DFT results

| Crystal | Space group | Case | Theory | Result |
|---|---|---|---|---|
| ordered Na₀.₅Li₀.₅S | P6₃/mmc | +0.8% uniaxial strain parallel to [1-100] | PET-OMAD-S (machine-learned potential) | volume 19 Å3/atom |
| zirconium disulphide | P2₁/c | (001) in-plane biaxial strain of +2.4% | DFT (LDA) | m_e* 0.66 m₀ |
| Si₈V₃Zr | C222 | - | SevenNet-l3i5 (machine-learned potential) | E_f -0.5 eV/atom |
| HfSSe₃Sn | P3m1 | - | PBE+D3(BJ) | Hill-averaged shear modulus G_H 22.22 GPa; Hill-averaged Young's modulus 55.19 GPa; C11 118.8 GPa; C12 27.07 GPa; C13 10.82 GPa |